Calculated properties

[SCAN] trigonal Ge2VSbTe5 in P3m1, No. 156: electronic DOS in a window of about ±0.2 eV centered on the Fermi energy = 0.377 states/eV per atom, near-EF spin polarization = 80.16 %, largest on-site spin moment = 2.361 μB
[DFT-r2SCAN] monoclinic LaAu3SiAl in P2/m, No. 10: electronic DOS in a window of about ±0.2 eV centered on the Fermi energy = 0.345 states/eV per atom
[DFT-PBEsol] TaTiSi2 in R-3m: electronic DOS in a window of about ±0.2 eV centered on the Fermi energy = 0.603 states/eV per atom, Fermi velocity averaged over the Fermi surface = 4.047 10⁵ m/s
[DFT (LDA)] orthorhombic VTa2Si6 in C222, No. 21, +1.5% biaxial strain in the (001) plane: electronic DOS in a window of about ±0.2 eV centered on the Fermi energy = 0.396 states/eV per atom
[r2SCAN+rVV10] VB in Cmcm, on the lattice of MoB: electronic DOS in a window of about ±0.2 eV centered on the Fermi energy = 0.350 states/eV per atom, Fermi velocity averaged over the Fermi surface = 3.538 10⁵ m/s
[DFT (LDA)] hexagonal NbBiSe4 in P-6m2, No. 187, -1.2% biaxial strain in the (0001) plane: electronic DOS in a window of about ±0.2 eV centered on the Fermi energy = 0.840 states/eV per atom
[PW91] orthorhombic WTaN2 in Pmm2, No. 25: electronic DOS in a window of about ±0.2 eV centered on the Fermi energy = 0.404 states/eV per atom, Fermi velocity averaged over the Fermi surface = 5.017 10⁵ m/s
[TPSS] CdSnTe2 in P4mm: electronic DOS in a window of about ±0.2 eV centered on the Fermi energy = 0.363 states/eV per atom
[DFT-PBEsol] Cu: electronic DOS in a window of about ±0.2 eV centered on the Fermi energy = 0.296 states/eV per atom, Fermi velocity averaged over the Fermi surface = 10.98 10⁵ m/s, shear modulus (VRH average) = 59.02 GPa, Young's modulus (Voigt–Reuss–Hill average) = 158.3 GPa, c11 = 206.1 GPa, c12 = 146.0 GPa [lab value: shear modulus 46 GPa (fcc), Young's modulus 130 GPa (soft), C11 168.4 GPa (single crystal, 300 K, adiabatic), C12 121.4 GPa (fcc)]
[DFT-PBE] ZrSeTe, 2D form: electronic DOS in a window of about ±0.2 eV centered on the Fermi energy = 0.217 states/eV per atom
[revPBE] IrPdNi2Si4 in Pm: electronic DOS in a window of about ±0.2 eV centered on the Fermi energy = 0.278 states/eV per atom
[PBE+D3(BJ)] monoclinic ordered TiI1.5Br1.5 in Pm, No. 6 (remark: doubtful): electronic DOS in a window of about ±0.2 eV centered on the Fermi energy = 0.629 states/eV per atom, near-EF spin polarization = 48.42 %